1. substrate-free HfO2 film with a thickness of 8 cation layers, cut parallel to the (001) plane of the polar Pca21 crystal, polar axis along c, 1×2 supercell, 1 O²⁻ transferred from the negative to the positive surface per 52 Å²: r²SCAN+rVV10 (remark: not checked against measurements) spacing between cation layers 7 and 8 (counted from the polarization's positive face) 2.480 Å
2. a free-standing (101) film of 8 cation layers cut from polar orthorhombic (Pca21) ZrO2, polar axis c, with 2 × (O replaced by 2 F) on each face per 37 Å² cell: r²SCAN+rVV10 (remark: not checked against measurements; it may have no barrier to the lower form; only metastable) spacing between cation layers 7 and 8 (counted from the polarization's positive face) 1.833 Å